LAK on r2SCAN geometries gives an In atom (bonded to 6 O; 2.68 Å from the defect) at interstitial H (charge -1; as a hydroxyl; nearest metals Zn at 2.2 Å, Zn at 2.3 Å, Ga at 2.4 Å, In at 2.7 Å and In at 3.0 Å) in InGaZnO<sub>4</sub> in the amorphous state (remark: such values missed their lab check, which had only other elements; a learned potential made the glass; it may ionize in a larger cell; metals trap two of the electrons, and in HSE06 such forms are almost never as stable as charge +1; includes a lasting rearrangement of the glass) a QCC C_Q for In-115 of -222 MHz.